First-principles data

When the reaction Ir(EtCp)(cod)* → Ir(EtCp)* + cod* on Ir(111) precovered with 3.7 NH per nm² (1.61 nm² cell, cod: 1,5-cyclooctadiene) is calculated with rev-vdW-DF2 (remark: this method missed its lab check on clean surfaces' barriers; the layer has a lower arrangement that the search missed; the search may have missed a lower arrangement of the layer; only an estimate, as no saddle converged; it binds differently on the clean surface; DFT didn't follow the whole path; the clean surface's value is doubtful), the energy of the transition state less that on the clean surface, both relative to the gas is 0.75 eV. We ran r²SCAN+rVV10//rev-vdW-DF2 on the surface reaction CH3CH2I(ad) → CH2CH2I(ad) + H(ad) on ethylbenzene-modified Ru(0001) (1.3 molecules nm⁻²) (1.59 nm² cell, PhEt: ethylbenzene) (remark: the same calculation in rev-vdW-DF2 missed its lab check on clean surfaces' barriers; a reactant or product has no intact minimum; the clean surface's cell may differ in width; the clean surface's value is doubtful; further bonds break past the saddle) and found that its energy of the transition state less that on the clean surface, both relative to the gas is 0.26 eV. We ran RPBE//rev-vdW-DF2 on the reaction CH3OH* → CH3O* + H* on Mo(321) precovered with 3.0 (CH3)3CN per nm² (1.67 nm² cell) (remark: the layer has a lower arrangement that the search missed; the search may have missed a lower arrangement of the layer; the clean surface's cell may differ in width) and found that its energy of the transition state less that on the clean surface, both relative to the gas is 0.46 eV. When the reaction Rh(hfac)(CO)2* → Rh(CO)2* + hfac* on Rh(111) precovered with 11.4 Al per nm² (1.57 nm² cell, hfac: hexafluoroacetylacetonate) is calculated with RPBE//rev-vdW-DF2 (remark: the layer has a lower arrangement that the search missed; the surface itself rearranges; the search may have missed a lower arrangement of the layer; it binds differently on the clean surface), the energy of the transition state less that on the clean surface, both relative to the gas is -3.34 eV.